formula, system, theory, remark, result
CH3NCH2 adsorbed on Ir(111), -, rev-vdW-DF2, this method missed its lab check, "adsorbate binding energy (negative = attractive) -1.98 eV; formation energy E_f with respect to gaseous CH4, NH3 and H2 1.13 eV"
"bare WC(0001), ending in W", -, r2SCAN+rVV10, -, E_vac − E_F 5.17 eV
P63mc phase of ZnO incorporating 1.2×10²¹ Br atoms per cm³ in place of 2.78% of its O atoms, "neutral dopants in a periodic supercell, undoped r2SCAN lattice parameters, without SOC", LAK on r2SCAN geometries, not checked against measurements, impurity scattering potential for electrons (rms matrix element times cell volume) at q = 0.60 Å⁻¹ and 1.05 eV from the conduction band edge 56 eV Å³
amorphous Ga-Zn oxide (Ga:Zn = 5:1), "Ga atom (bonded to 4 O at 1.81 to 1.85 Å), defect-free, quenched sample 2", r2SCAN with semicore states, such values missed their lab check; a learned potential made the glass, ⁷¹Ga quadrupolar coupling constant C_Q 13.2 MHz
clean Co(0001) single-crystal surface, "ordered monolayer of the thiol C4H10S (R-SH → RS* + ½ H2, R = butyl), surface density 5.44 molecules per nm², 2 in each cell", rev-vdW-DF2, -, number of gauche defects in the tails 0 per cell; mean molecule–substrate bond count 3 per molecule; average adsorbate–substrate bond length d(S–Co) 2.35 Å
Ce-doped polar orthorhombic Hf0.5Zr0.5O2 (Pca2₁) with Ce on 6.25% of cation sites, "(111)-oriented film at -3% epitaxial strain, biaxial, one Hf15Zr15Ce2O64 special quasirandom structure, uniform switching through the t-phase", DFT-LDA, the same calculation in r2SCAN+rVV10 missed its lab check; real films switch at far lower fields, "E_c,int from the path's maximum slope, forward direction 12.1 MV/cm; intrinsic coercive field from the maximum slope of the switching path, backward 8.2 MV/cm"
"Ge(111), with one H on each top Ge atom", "etch step (*Ge)3GeH + HF(g) → (*Ge)3GeF + H2(g) (HF replacing H), 1.25 nm² cell", transition-state theory on r2SCAN+rVV10, this method missed its lab check on barriers, log10 of the reaction rate per free site in s⁻¹ from the gas phase at 1 Torr and 25 °C -15.9; log10 of the reaction rate per free site in s⁻¹ from the gas phase at 1 Torr and 250 °C -7.5; log10 of the reaction rate per free site in s⁻¹ from the gas phase at 1 Torr and 600 °C -2.9; log10 of the elementary-step rate constant in s⁻¹ from the adsorbed state at T = 25 °C -9.6
amorphous InGaZnO_x (In/Ga/Zn molar ratio 2/1/1), "Zn atom (bonded to 4 O at 1.92 to 2.01 Å), quenched sample no. 3, free of defects", LAK on r2SCAN geometries, such values missed their lab check; a learned potential made the glass, C_Q (e²qQ/h) of ⁶⁷Zn 27.0 MHz
"Si:Te (Fd-3m, [Te] = 3.9×10²⁰ cm⁻³, 0.781% of Si sites)", "neutral dopants in a periodic supercell, undoped r2SCAN lattice parameters, without SOC", LAK on r2SCAN geometries, not checked against measurements, electron Fermi energy (E_F − E_c) from the unperturbed host band structure at the same carrier concentration 0.233 eV; rigid-band DOS at E_F of the host at the same n-type carrier concentration 6.1e+21 per eV per cm³
the aqueous cleavage of the Mo-O bond of MoO2(OH)-OMoO2OH (a cluster model of MoO3) by H2PO4⁻, "3 further explicit waters, etchant at 1 mol/L, a path on which the metal first binds the new group", ωB97M-V/SMD//B3LYP-D4, "this method missed its lab check; includes the metal's uptake of water; the metal may hold too few waters; forms with a further bridge, which can be much lower, were left out", "electronic complexation energy (reactant complex minus separated reactants) -97.5 kJ/mol; E_el(TS1) − E_el(separated reactants) for Mo–O bond formation with H transfer -91.4 kJ/mol; electronic energy, with respect to the isolated reactants, of the intermediate with the bond unbroken and a new group other than H2O bound to the metal centre -110.3 kJ/mol; electronic energy of the post-reactive complex measured from the reactants at infinite separation -85.4 kJ/mol"
inward diffusion of B at the Rh(111) surface, "1.8 B atoms/nm², from its most stable site on the surface to that up to 2.15 Å deep", BEEF-vdW + harmonic transition-state theory on rescaled rev-vdW-DF2 geometries and vibrations, not checked against measurements, log₁₀(k/s⁻¹) at 200 °C 1.3; log₁₀(k/s⁻¹) at 300 °C 3.3; log₁₀(k/s⁻¹) at 400 °C 4.8
"TiN (100), bare", "reaction toluidine → C7H8N* + H* (by C-H scission, with the H going to the surface's N; toluidine = p-toluidine), 1.16 nm² supercell", optB88-vdW//r2SCAN+rVV10, r2SCAN+rVV10 missed its lab check on barriers, activation barrier from the adsorbed state 1.39 eV; E_TS − E(separated reactants) -0.09 eV